Computed values

1. barium hexafluorostannate (Fm-3m), +1.6% isotropic strain within the (001) plane: PBEsol+D3(BJ) ⟨ε_∞⟩ 1.819, directionally averaged long-wavelength refractive index 1.349, optical anisotropy Δn (n_e − n_o) 0.004